Relaxed structures from a DFT study of the reaction MoO2Cl2* → MoO2Cl* + Cl* on Si-terminated tetragonal MoSi2(112) precovered with 4.8 Cl per nm²

They can include metastable forms and reference structures, such as a clean host or a free molecule. Learned potentials proposed many of the starting structures, and made any amorphous part.

A slab (Cl6Mo24Si60), relaxed in rev-vdW-DF2 with the first 48 atoms held:
90
Lattice="12.8556 0 0 -3.222 9.6417 0 0 0 25" pbc="T T F"
Si 3.178 3.18 6
Si 9.606 3.18 6
Si -0.039 6.394 6
Si 6.389 6.394 6
Si 3.172 9.608 6
Si 9.6 9.608 6
Si 5.609 2.397 6.673
Si 12.036 2.397 6.673
Si 2.392 5.611 6.673
Si 8.82 5.611 6.673
Si -0.825 8.825 6.673
Si 5.603 8.825 6.673
Mo 1.581 1.583 7.321
Mo 8.009 1.583 7.321
Mo 4.793 4.797 7.321
Mo 11.22 4.797 7.321
Mo 1.576 8.011 7.321
Mo 8.004 8.011 7.321
Si 3.982 0.769 7.968
Si 10.41 0.769 7.968
Si 0.765 3.983 7.968
Si 7.193 3.983 7.968
Si 3.977 7.197 7.968
Si 10.404 7.197 7.968
Si 3.196 3.199 8.641
Si 9.624 3.199 8.641
Si -0.02 6.413 8.641
Si 6.407 6.413 8.641
Si 3.191 9.627 8.641
Si 9.619 9.627 8.641
Mo 5.597 2.385 9.289
Mo 12.024 2.385 9.289
Mo 2.38 5.599 9.289
Mo 8.808 5.599 9.289
Mo -0.836 8.813 9.289
Mo 5.591 8.813 9.289
Si 1.57 1.571 9.937
Si 7.997 1.571 9.937
Si 4.781 4.785 9.937
Si 11.209 4.785 9.937
Si 1.564 7.999 9.937
Si 7.992 7.999 9.937
Si 4 0.787 10.609
Si 10.428 0.787 10.609
Si 0.784 4.001 10.609
Si 7.212 4.001 10.609
Si 3.995 7.215 10.609
Si 10.423 7.215 10.609
Mo 3.198 3.199 11.247
Mo 9.617 3.193 11.23
Mo 6.399 6.409 11.249
Mo -0.037 6.409 11.266
Mo 3.2 9.62 11.259
Mo 9.621 9.607 11.255
Si 2.412 5.621 11.844
Si 5.616 2.392 11.864
Si 12.003 2.41 11.879
Si 8.767 5.652 11.857
Si -0.831 8.822 11.863
Si 5.614 8.829 11.871
Si 8.043 1.601 12.64
Si -1.53 4.745 12.644
Si 1.591 1.571 12.748
Si 4.812 4.779 12.725
Si 1.593 8.013 12.767
Si 7.99 7.991 12.767
Mo 4.009 0.789 13.114
Mo 0.832 4.008 13.147
Mo 10.452 0.793 13.153
Mo 7.214 3.984 13.151
Mo 4.02 7.231 13.161
Mo -2.399 7.25 13.222
Si 3.218 3.121 13.837
Si 0.015 6.367 13.847
Si 3.203 9.61 13.849
Si 9.633 9.575 13.81
Si 6.409 6.303 13.871
Si 9.406 4.943 14.049
Si 2.549 5.559 14.297
Si -0.506 2.236 14.461
Si 5.672 2.374 14.477
Si 9.31 2.63 14.488
Si 5.866 8.671 14.479
Si -0.553 8.757 14.46
Cl 9.748 6.426 15.623
Cl -0.388 2.293 16.545
Cl 8.927 2.535 16.537
Cl -0.648 8.801 16.547
Cl 5.44 2.406 16.557
Cl 5.878 8.584 16.568
